Compound	Case	Theory	Remark	Transition level above valence band of amorphous InGaZnO4 (+1/-1) [eV]
V_O + N near the interface of a-SiO2 on a-InGaZnO4 (model 2)	3.2 Å from interface 1 on the amorphous InGaZnO4 side	DFT-HSE06	one site in one model; this method missed its lab check	1.24